DFT results

| compound | symmetry | case | functional | remark | result |
|---|---|---|---|---|---|
| gaseous cod⁺ | - | doublet, cation of: 1,5-cyclooctadiene | ωB97X-D3(BJ) | - | lowest spin population on any one CH2 group from Hirshfeld analysis 0.01; highest CH2 group spin population (Hirshfeld) 0.03 |
| the reaction B2* → 2 B* on Ir(111) | - | - | rev-vdW-DF2 | this method missed its lab check | activation barrier relative to the adsorbed reactant 0.72 eV |
| hexagonal SiC (4H, P6₃mc) with 3.0×10²¹ Ga atoms/cm³ occupying 6.25% of the Si positions | - | periodic supercell, dopant charge state q = 0, h site next to 4 C, undoped r2SCAN cell parameters, site point group 3m, SOC not included | HSE06 on r²SCAN geometries | not checked against measurements; another form is close in energy, and other methods may prefer it; its carriers are neither clearly free nor bound; the valence band edge is ill-defined | ΔE_VBM (doped − undoped, lowest sublevel, minority spin) -0.262 eV; lowest Ev sublevel spectral weight (minority spin) 47 %; shift due to doping of the second-lowest minority-spin level arising from the splitting of the valence band maximum (VBM) 0.787 eV; minority-spin spectral weight of the second-lowest VBM sublevel 49 % |
| InN | P6_3mc | glide on (0001) with slip vector 1/3[1-100], slip between the narrowly spaced planes (glide set), 2×10²⁰ conduction electrons per cubic centimetre | HSE06 on r²SCAN geometries | not checked against measurements; the cell has little or no gap | unstable stacking fault energy γ_usf with relaxation only normal to the slip plane 1460 mJ/m²; generalised stacking fault energy at complete slip, with relaxation restricted to the normal direction 97.9 mJ/m² |